First-principles data

PBE run on RhPtPb4 [Cmme], (110) surface, 7.6 Å film finished: mean distance to the nearest neighbour = 2.835 Å, distance between the film's outermost nuclei = 6.941 Å, shortest distance between two atoms = 2.716 Å
PBE run on Y2O3 [R-3c], (0001) surface, 10.1 Å film finished: mean distance to the nearest neighbour = 2.174 Å, distance between the film's outermost nuclei = 8.693 Å, shortest distance between two atoms = 2.068 Å
PBEsol run on ordered In₀.₅Ga₀.₅P₀.₅As₀.₅ [Cm, No. 8], (0 1 0) slab, 8.1 Å film finished: mean distance to the nearest neighbour = 2.419 Å, distance between the film's outermost nuclei = 6.875 Å, shortest distance between two atoms = 2.329 Å
PBE run on ordered Cd₀.₅Zn₀.₅Te [P3m1, No. 156], (112̄0) slab, 6.7 Å film finished: mean distance to the nearest neighbour = 2.673 Å, distance between the film's outermost nuclei = 5.005 Å, shortest distance between two atoms = 2.600 Å
r2SCAN run on MoRuV₂ [Fm3̄m, No. 225], (1 1 0) slab, 6.4 Å film finished: mean distance to the nearest neighbour = 2.551 Å, distance between the film's outermost nuclei = 4.224 Å, shortest distance between two atoms = 2.542 Å
r2SCAN run on SSeSn [Imma, No. 74], (1 1 0) slab, 10.6 Å film finished: mean distance to the nearest neighbour = 2.571 Å, distance between the film's outermost nuclei = 8.794 Å, shortest distance between two atoms = 2.479 Å
PBEsol run on fcc palladium, (0 0 1) slab, 7.8 Å film finished: mean distance to the nearest neighbour = 2.714 Å, distance between the film's outermost nuclei = 5.727 Å, shortest distance between two atoms = 2.714 Å
PBEsol run on C11b CuHf₂, (0 0 1) slab, 16.5 Å film finished: mean distance to the nearest neighbour = 2.784 Å, distance between the film's outermost nuclei = 14.26 Å, shortest distance between two atoms = 2.754 Å